Simulation summary

Task: estimate the r²SCAN result for a (001) film of Sc5Bi4Se (about 15 Å thick (on the ordered crystal's own axes), with As for the outermost Bi).
Answer: density of states within about 0.2 eV of the Fermi level 0.308 states/eV per atom

Task: estimate the MACE-MPA-0 (machine-learned potential) result for HfAg7Au (space group Imm2).
Answer: transverse speed of sound in a polycrystal 1.526 km/s and elastic Debye temperature 194.4 K

Q: What does OFR2 give for MgAlInSnO6 (space group R3)?
A: The energy of mixing from MgIn2SnO6 and MgAl2SnO6 in the R3 structure is 13.71 meV/atom.

Task: estimate the r²SCAN result for Ir substituting for Au in A15 Ta3Au (space group Pm-3n) (1 in 8).
Answer: lattice constant a 5.202 Å, mean distance from the doped site to its 12 nearest neighbours 2.870 Å and change in volume per atom -0.512 %

Q: What does HISS give for a substitutional phosphorus impurity at the sulfur site (site 4 of 6) in HfSnS3Se (space group P3m1) (1 in every 18 substituted)?
A: The calculated gap between filled and empty levels is 1.060 eV, the net spin moment of the cell is 1 μB and the largest spin moment on one atom is 0.502 μB.

Q: What does r²SCAN give for a neutral S vacancy (next to 1 Mo and 2 V) in a sheet of MoVS4 (36-atom cell)?
A: The height between the outermost atoms is 3.115 Å, the mean outward shift of the defect site's first shell of neighbours is 0.191 Å and the largest shift of a host atom is 0.517 Å.

Q: What does r²SCAN give for ZrTiSn (100) (space group I4/mmm) (4.0 Å thick film) (remark: doubtful)?
A: The work function is 3.85 eV.

Q: What does M11 give for a substitutional tin impurity at the sulfur site in PtS (space group P4_2/m) (1 in every 16 substituted)?
A: The calculated widest gap near the Fermi level is 5.333 eV and the calculated gap between filled and empty levels is 5.333 eV.
When undoped PtS (P42/mmc) is measured, the band gap is 0.64 eV (thermal gap).

Task: estimate the HSE result for LaRhGa (11-20) (space group P6_3/mmc) (4.4 Å thick film).
Answer: work function 2.87 eV

Q: What does SOGGA give for NbRu3 (100) (space group I4/mmm) (3.8 Å thick film) (remark: doubtful: it includes the strain energy of another functional's geometry)?
A: The surface energy is 3.10 J/m2.

Q: What does r2SCAN+D3(BJ) give for a nanosheet of Ta2Te2Se (space group C2/m) (thickness of 2 layers)?
A: The work function is 4.86 eV.

Q: What does GGA-PBEsol give for Cr substituting for Fe in ZrFeZn4 (space group F-43m) (1 in 4)?
A: The substitution energy is 0.29 eV.

Task: estimate the r2SCAN+rVV10 result for a substitutional tungsten impurity at the tin site in Ca2SnO4 (space group Pbam) (1 in every 4 substituted).
Answer: net spin moment of the cell 1.938 μB and largest spin moment on one atom 1.000 μB

Task: estimate the PET-OMAD-S (machine-learned potential) result for Ge9C (space group R3m).
Answer: volume 20.5 Å³/atom

Task: estimate the MEAM (force field) result for Co3Ni (111) (space group Pm-3m) (8.0 Å thick film).
Answer: surface energy 1.79 J/m2

Task: estimate the rVV10 result for Ga4Se3S (space group Cm).
Answer: bulk modulus 32 GPa